First-principles data

Ga₂Mn₂Ge (P3̄m1)
functional: r2SCAN meta-GGA
remark: doubtful
cell volume per atom: 15 Å³/atom